According to rev-vdW-DF2, hexagonal Sn2CGe (space group P-6m2) has a density of states within about 0.2 eV of the Fermi level of 0.692 states/eV per atom. At the PBE level, tetragonal CaFeCoP2 (space group I-4m2) shows a density of states within about 0.2 eV of the Fermi level of 0.548 states/eV per atom.